* Rh in place of one Si atom 3.1 Å below the Si-terminated C54-TiSi2(111) surface, axes a < b < c: rev-vdW-DF2 (remark: the clean surface is partly reconstructed) height of Rh relative to the top atomic plane of the clean surface -3.07 Å, off-site displacement of Rh 0.07 Å, Rh–Si NN distance 2.50 Å, Rh–Ti NN distance 2.65 Å, Rh Bader charge -1.02 e, maximum displacement of the host atoms 0.19 Å